Computed values

| Crystal | Case | Theory | Remark | E^f (q = +5) [eV] |
|---|---|---|---|---|
| N on O's site near the interface of amorphous Al2O3 on amorphous In3GaZn2O8 | 2.4 Å into the amorphous In3GaZn2O8 from interface 1, at a site bonded to 2 Ga + 1 Zn, Fermi level at the VBM of amorphous In3GaZn2O8, against N2 molecules and O2 molecules | DFT-r2SCAN | one site in one model; includes a wider rearrangement of the stack; not converged with the cell's size; its depth differs with its charge; not checked against measurements | -0.18 |